{"formula": "tetragonal SrTiO3", "sg": "I4/mcm", "case": "Rh on Ti's site, charge 0, spin 1/2, about C1 symmetry, nucleus: Ti with 6 O at 1.87 to 2.04 Å, 3.95 Å from the atom with the most spin", "xc": "r2SCAN on HSE06 geometries", "remark": "hardly checked against measurements for such a metal; some of the distortion may be the host's own; in a test radical the isotropic part was over 25% off the all-electron value", "⁴⁷Ti Fermi contact term a_iso [MHz]": 1.02, "A_dip(⁴⁷Ti) (A∥ = A_iso + 2A_dip) [MHz]": 0.00}
{"formula": "rutile TiO2", "sg": "P42/mnm", "case": "Mg on Ti's site next to a vacancy of O, charge -1, spin 1/2, about C1 symmetry, nucleus: Ti with 6 O at 1.91 to 2.03 Å, 3.53 Å from the atom with the most spin, mean of 2 alike", "xc": "r2SCAN on HSE06 geometries", "remark": "hardly checked against measurements for such a metal; much of the isotropic part may be the PAW potential's error; the orbital term is left out, and may be large; in a test radical the isotropic part was over 25% off the all-electron value", "⁴⁷Ti Fermi contact term a_iso [MHz]": -1.24}
{"formula": "hafnium(IV) oxide", "sg": "Pca21, No. 29", "case": "complex formed by C incorporated on the O sublattice and Ti incorporated on the Hf sublattice, charge -1, spin 1/2, on the O site with 3 Hf at a mean 2.10 Å, about C1 symmetry, nucleus: Ti with 1 C at 1.89 Å and 6 O at 2.07 to 2.38 Å, part of the defect, 1.89 Å from the atom with the most spin", "xc": "PBEsol on HSE06 geometries", "remark": "transition-metal guests' couplings missed their lab check; this charge is never the stable one; much of the isotropic part may be the PAW potential's error; the electron may be partly the host's own; the orbital term is left out, and may be large", "⁴⁷Ti Fermi contact term a_iso [MHz]": 2.57}